First-principles data

HfWC2 (hafnium tungsten carbide) in R-3m by r2SCAN meta-GGA -> formation energy -0.51 eV per atom
La2HgThO6 in R-3m by r2SCAN meta-GGA -> formation energy -3.23 eV per atom
MnAlSi (manganese aluminum silicide) in P4/mmm by r²SCAN+rVV10 -> formation energy -0.24 eV per atom
LiBi3 in P4/mmm by r²SCAN+rVV10 -> formation energy -0.17 eV per atom
Ra2BaCoO4(O2) in P-1 by r²SCAN+U -> formation energy -2.11 eV per atom
K7CN2 in C2/m by r2SCAN meta-GGA -> formation energy -0.26 eV per atom
Y-Th-Ru compound Y2ThRu6 in C2/c by DFT (PBEsol) -> formation energy -0.27 eV per atom
Li2Zr2Rh2TlBi in I-42d by r2SCAN meta-GGA -> formation energy -0.57 eV per atom
Ni-Ir-Pt compound Ni2Ir2Pt in C2/m by r2SCAN meta-GGA -> formation energy 0.01 eV per atom
Zr2Nb2In in P4/nmm by DFT (PBEsol) -> formation energy -0.14 eV per atom
Sc4TiTaMo4C10 in P2/m by r2SCAN meta-GGA -> formation energy -0.56 eV per atom
Ca2N (calcium nitride) in R-3m by r2SCAN meta-GGA -> formation energy -0.89 eV per atom
RbCo2As2 (rubidium cobalt arsenide) in I4/mmm by r2SCAN meta-GGA -> formation energy -0.37 eV per atom
W2ReC3 in P63/mmc by r2SCAN meta-GGA -> formation energy -0.03 eV per atom
Sr-Ga-Sn compound SrGaSn in P-6m2 by DFT-LDA -> formation energy -0.60 eV per atom
kesterite Cu2ZnSiTe4 by r2SCAN meta-GGA -> formation energy -0.23 eV per atom
SnBiAsS in R3m by rev-vdW-DF2 -> formation energy -0.26 eV per atom
CuSbTe2 in Pnma by r2SCAN meta-GGA -> formation energy -0.10 eV per atom
CdPo in F-43m by r²SCAN+rVV10 -> formation energy -0.30 eV per atom
Mg5N2S2 in P-3m1 by r²SCAN+rVV10 -> formation energy -1.18 eV per atom
elpasolite Cs2NaBiF6 in Fm-3m by r2SCAN meta-GGA -> formation energy -2.86 eV per atom
K4Zn2Sn12Ge9 in P42/mmc by r2SCAN meta-GGA -> formation energy -0.16 eV per atom
Zr2O (zirconium oxide) in Pnnm by r2SCAN meta-GGA -> formation energy -1.97 eV per atom
CaB2O4-I by PBE0 -> formation energy -2.81 eV per atom; vs lab value: formation enthalpy = -2030.9 kJ/mol (single crystal, 298 K)
Zr6ReTe2 (zirconium rhenium telluride) in P-62m by r²SCAN+rVV10 -> formation energy -0.57 eV per atom
Re2Os in P63/mmc by r²SCAN+rVV10 -> formation energy 0.02 eV per atom
Ra4Ba4PtHf7O24 in P3m1 by r²SCAN+rVV10 -> formation energy -3.42 eV per atom
karrooite (MgTi2O5) in Cmcm by r²SCAN+rVV10 -> formation energy -3.32 eV per atom; vs lab value: formation enthalpy = -2509.3 kJ/mol (298 K, solution calorimetry)
KSiB3 in R-3m by r²SCAN+rVV10 -> formation energy -0.11 eV per atom
SnGe3O8 in Immm by r2SCAN meta-GGA -> formation energy -1.78 eV per atom
MgZnO2 (magnesium zinc oxide) in R-3m by r2SCAN meta-GGA -> formation energy -2.25 eV per atom
Mo2Re in P-3m1 by r2SCAN meta-GGA -> formation energy 0.03 eV per atom